Ge2SiC (11-20) (P3m1), 7.1 Å slab | r2SCAN+rVV10 (remark: doubtful: it includes the strain energy of another functional's geometry) | E_surf 0.92 J/m2
NaBiS2 (11-20) (R-3m), 4.1 Å slab | rSCAN (remark: doubtful: it includes the strain energy of another functional's geometry) | E_surf 0.30 J/m2